Calculated properties

compound	symmetry	functional	result
Rb4MnBr7	C2/m	DFT-HSE06	calculated least direct gap 1.34 eV
BaCuRuO5	P-1	DFT-HSE06	calculated least direct gap 0.98 eV
K3Ba2WO6	P-1	DFT-HSE06	calculated least direct gap 1.22 eV
GeSb6Te10	R-3m	DFT-HSE06	calculated least direct gap 0.50 eV; calculated band gap with spin-orbit coupling 0.06 eV; calculated least direct gap with spin-orbit coupling 0.06 eV
Ca2AuO2Cl	R-3m	DFT-HSE06	calculated least direct gap 4.03 eV; calculated band gap with spin-orbit coupling 3.71 eV; calculated least direct gap with spin-orbit coupling 3.71 eV
Sr2MgAsP	Cmc21	DFT-HSE06	calculated least direct gap 2.19 eV; calculated band gap with spin-orbit coupling 1.93 eV
Sr2AgBiO6	P21/c	DFT-HSE06	calculated least direct gap 2.52 eV; calculated band gap with spin-orbit coupling 2.43 eV; calculated least direct gap with spin-orbit coupling 2.52 eV
Cs2TlZrOF5	I4mm	DFT-HSE06	calculated least direct gap 5.60 eV; calculated band gap with spin-orbit coupling 5.11 eV; calculated least direct gap with spin-orbit coupling 5.22 eV